Task: estimate the MACE-MPA-0 (machine-learned potential) result for K2TaNbO6 (R3m).
Answer: mean atomic volume 13.4 Å³ per atom

Q: What does DFT (LDA) give for Cd3BiNAs2 (P-6m2) (at 6 GPa)?
A: The mean density of states in a window of roughly ±0.2 eV centred on E_F is 0.234 states/eV per atom.